First-principles data

Task: estimate the DFT-HSE06 result for amorphous GeSbTe (atomic ratio Ge:Sb:Te = 22:15:63) (remark: a learned potential made the glass).
Answer: calculated bandgap without tail states 1.252 eV